DFT-PBEsol gives the band of the bend of SiH bonded to Ge and two Si (2 modes per cell) at the reacting site after the step Cl* + H* → HCl(g) (at two bonded surface atoms (Ge-Cl and Ge-H)) on Si(110) covered with hydrogen except at the reacting site (simulation cell of 1.3 nm²) (remark: not checked against measurements; the product may have lower forms; rough, from few k-points) an IR intensity per cell summed over both in-plane directions of 450 km/mol. DFT-PBEsol gives the band of the Si-O stretch of OH bonded to Si (mixed with the motion of the slab's own bonds; the higher in wavenumber of 2 such; one mode per cell) at the reacting site after the step O-SiH3* + H2O → O-SiH2(OH)* + H2 (earlier: SiH3(NiPr2) binds at O-H and loses NiPr2 as HNiPr2) on hydroxylated (101) face of α-cristobalite SiO₂ with 4.9 OH nm⁻² present as single silanols (simulation cell of 1.6 nm²) (remark: not checked against measurements; the product may have lower forms) an IR intensity per cell with the field normal to the surface of 61 km/mol. DFT-PBEsol predicts that the band of the rock of NH2 bonded to Si (9 modes per cell) on β-Si3N4(0001) with 6.0 NH2 and 6.0 NH per nm² (1.5 nm² cell) (remark: not checked against measurements; rough, from few k-points) has an IR intensity per cell summed over both in-plane directions of 2600 km/mol. DFT-PBEsol predicts that the band of the bend of OH bonded to two Al (the 4th highest in wavenumber of 4 such; one mode per cell) at the reacting site after the step O-H* + MoOCl4 → O-MoOCl3* + HCl on hydroxylated α-Al2O3(0001), with 15.3 bridging OH per nm² (1.4 nm² cell) (remark: not checked against measurements; the product may have lower forms; less sure, as it couples to atoms that were held) has an IR intensity per cell with the field normal to the surface of 9.1 km/mol. rev-vdW-DF2 gives the band of the torsion of OH bonded to Hf (mixed with the bend of OH bonded to two Hf; one mode per cell) at the reacting site after the step (O)2HfCl2* + H2O → (O)2HfCl(OH)* + HCl (earlier: HfCl4 binds at O-H and loses Cl as HCl, then the grafted group loses Cl as HCl to another O-H) on hydroxylated m-HfO₂(1̄11) with 2.3 terminal and 2.3 bridging OH groups per nm² (simulation cell of 1.3 nm²) (remark: not checked against measurements; the product may have lower forms) an IR intensity per cell with the field normal to the surface of 21 km/mol. r2SCAN+rVV10 gives the band of the torsion of NH2 bonded to Al (mixed with the rock of NH2 bonded to Al; wag of NH2 bonded to Al; one mode per cell) on AlN(101̄0) passivated with one NH₂ group on every outermost Al and one H atom on every outermost N (simulation cell of 0.9 nm²) (remark: not checked against measurements) an IR intensity per cell with the field normal to the surface of 9.3 km/mol.